DFT results

With SCAN, we obtain for the point defect Si_Ga (next to 1 As and 3 P) in Ga₆P₂As₃Sb (Pm) (1 in 12) (remark: doubtful: it includes the strain energy of another functional's geometry) a substitution energy of 1.5 eV.
Calculations on the point defect Bi_S in tellurium disulfide (TeS₂) (C2) (1 in 16) with rev-vdW-DF2 yield a substitution energy of 0.4 eV.
With vdW-DF, we obtain for the point defect As_Bi (site 2 of 3) in intermetallic BaSrMg₂Bi₄ (I4mm) (1 in 20) (remark: doubtful: it includes the strain energy of another functional's geometry) a substitution energy of -0.6 eV.
Calculations on the point defect Zr_Y in yttrium scandium aluminum nitride Y₂ScAlN₄ (C2/m) (1 in 8) with hybrid DFT (HSE06) yield a substitution energy of -0.5 eV.
With PET-OMAD-S (machine-learned potential), we obtain for Y substituting for Sr (9-fold site) in Sr4Nb3O10 (I4/mmm) (1 in 8) a substitution energy of 0.7 eV.
Calculations on the point defect Cr_Ag in chalcopyrite silver thiogallate (1 in 8) with MACE-MPA-0 (machine-learned potential) yield a substitution energy of 0.4 eV.
With PET-OMAD-S (machine-learned potential), we obtain for Nb substituting for W in TaWMo3 (I4mm) (1 in 5) a substitution energy of -0.3 eV.
Calculations on the point defect N_O (site 2 of 2) in yttrium vanadium oxide Y₃VO₆ (R3̄) (1 in 24) with DFT (r2SCAN) yield a substitution energy of 3.4 eV.
Calculations on the point defect Cl_Ga in digallium pentatelluride (Ga₂Te₅) (I4/m) (1 in 8) with PET-OMAD-S+D3(BJ) (machine-learned potential) yield a substitution energy of 1.5 eV.
With DFT (PBEsol), we obtain for Zn substituting for Nb in Nb3In (Pm-3n) (1 in 24) a substitution energy of 0.0 eV.
With TM, we obtain for the point defect Ag_Cu in intermetallic Ca₂AuCu (P4/mmm) (1 in 8) (remark: doubtful: it includes the strain energy of another functional's geometry) a substitution energy of -0.6 eV.
With DFT (PBEsol), we obtain for the point defect As_Au in fcc gold (1 in 27) a substitution energy of 0.5 eV.
With DFT-LDA, we obtain for Au substituting for Hg (site 2 of 2) in CdHg3Te4 (P-4m2) (1 in 12) (remark: doubtful: it includes the strain energy of another functional's geometry) a substitution energy of 1.1 eV.
With mBEEF, we obtain for the point defect Al_Cd (site 4 of 4) in magnesium cadmium sulfide MgCd₂S₃ (P3m1) (1 in 12) (remark: doubtful: it includes the strain energy of another functional's geometry) a substitution energy of 0.2 eV.
With DFT-LDA, we obtain for the point defect P_S in cesium lithium iron sulfide CsLiFeS₂ (Cmme) (1 in 12) (remark: doubtful: it includes the strain energy of another functional's geometry) a substitution energy of 2.1 eV.
Calculations on the point defect La_Sr (site 2 of 2) in strontium scandium titanium oxide Sr₃ScTi₂O₉ (P3̄m1) (1 in 6) with BEEF-vdW yield a substitution energy of -3.0 eV.
With DFT (PBEsol), we obtain for the point defect Ta_Hf in hafnium pentatelluride (HfTe₅) (Cmcm) (1 in 6) (remark: doubtful: it includes the strain energy of another functional's geometry) a substitution energy of 2.0 eV.
With DFT-LDA, we obtain for the point defect P_C (site 1 of 4) in Si₇C₄Ge₃ (P1) (1 in 8) (remark: doubtful: it includes the strain energy of another functional's geometry) a substitution energy of 0.3 eV.
Calculations on the point defect Li_Na in sodium carbide (NaC) (Immm) (1 in 16) with r2SCAN+D3(BJ)-ATM yield a substitution energy of -0.1 eV.
With BLYP, we obtain for the point defect Ir_Co in intermetallic ScHfRuCo (F4̄3m) (1 in 8) (remark: doubtful: it includes the strain energy of another functional's geometry) a substitution energy of -1.7 eV.
With hybrid DFT (HSE06), we obtain for Mn substituting for Ti in D019 Ti3In (P63/mmc) (1 in 18) (remark: doubtful: it includes the strain energy of another functional's geometry) a substitution energy of -1.3 eV.
With hybrid DFT (HSE06), we obtain for the point defect In_Ge (5-fold site) in barium magnesium gold germanide Ba₂MgAu₄Ge₃ (C222) (1 in 9) (remark: doubtful: it includes the strain energy of another functional's geometry) a substitution energy of -0.2 eV.
With PET-OMat-S (machine-learned potential), we obtain for Al substituting for Fe (site 2 of 2) in Mn3Fe4 (R3) (1 in 20) a substitution energy of -0.9 eV.
With MACE-MPA-0 (machine-learned potential), we obtain for the point defect Re_Ta (7-fold site) in tantalum boride Ta₃B₄ (Immm) (1 in 15) a substitution energy of 1.1 eV.
With hybrid DFT (HSE06), we obtain for the point defect Bi_As (site 2 of 3) in Ga₄Al₂PAs₅ (R3) (1 in 20) (remark: doubtful: it includes the strain energy of another functional's geometry) a substitution energy of 1.4 eV.
Calculations on the point defect P_S in Y₅Se₅S₂ (C2/m) (1 in 6) with hybrid DFT (HSE06) yield a substitution energy of 1.5 eV.
With hybrid DFT (HSE06), we obtain for Hf substituting for Ta in TaVRh6 (P4/mmm) (1 in 4) a substitution energy of -0.6 eV.
Calculations on the point defect Bi_Mg in barium magnesium hydride BaMgH₄ (Cmcm) (1 in 8) with DFT (r2SCAN) yield a substitution energy of 3.9 eV.
Calculations on the point defect Pd_Nb in niobium monosulfide (NbS) (P3̄m1) (1 in 18) with MACE-MPA-0 (machine-learned potential) yield a substitution energy of 1.2 eV.
With hybrid DFT (HSE06), we obtain for the point defect S_Se (site 3 of 3) in titanium selenide Ti₅Se₈ (C2/m) (1 in 16) a substitution energy of -0.4 eV.
With MACE-MPA-0 (machine-learned potential), we obtain for the point defect Se_O (site 2 of 2) in scandium aluminate perovskite (1 in 24) a substitution energy of 7.4 eV.
Calculations on Sn substituting for Al (site 1 of 6) in RhCu3Al6 (P3m1) (1 in 18) with optB88-vdW (remark: doubtful: it includes the strain energy of another functional's geometry) yield a substitution energy of 1.1 eV.